Simulation summary

Crystal, Symmetry, Case, Method, Remark, Result
Ba2SeS, R-3m, electrons, HSE06 with spin–orbit coupling, -, peak thermoelectric power factor per relaxation time at 300 K 10 ×10¹⁰ W/(m K² s); peak thermoelectric power factor per relaxation time at 600 K 29 ×10¹⁰ W/(m K² s); peak thermoelectric power factor per relaxation time at 900 K 53 ×10¹⁰ W/(m K² s)
Hg3BeTe4, I-42m, electrons, HSE06 with spin–orbit coupling, -, 900 K Seebeck coefficient when doped to 1e+18 carriers per cubic centimeter -288 μV K⁻¹; 900 K Seebeck coefficient when doped to 1e+19 carriers per cubic centimeter -142 μV K⁻¹
B19 PtNb, -, -, r2SCAN, -, one-dimensional r.m.s. amplitude of vibration of niobium atoms at 0 K 0.034 angstrom; one-dimensional r.m.s. amplitude of vibration of platinum atoms at 0 K 0.028 angstrom
Cs2P3, "Fmmm, no. 69", negative charge carriers (e⁻), r2SCAN with spin–orbit coupling, "The undoped crystal's own electrons and holes change the coefficient by 10 μV/K or more up to 10¹⁸ per cm³ at 900 K, and the second set's often at heavier doping and lower temperature too. Those values hang on the gap, and on giving electrons and holes the same relaxation time. r2SCAN usually makes a gap too narrow. HSE06 gives these bands a gap of 1.37 eV", peak thermoelectric power factor per relaxation time at 300 K 7.8 ×10¹⁰ W/(m K² s); peak thermoelectric power factor per relaxation time at 600 K 18 ×10¹⁰ W/(m K² s); peak thermoelectric power factor per relaxation time at 900 K 24 ×10¹⁰ W/(m K² s)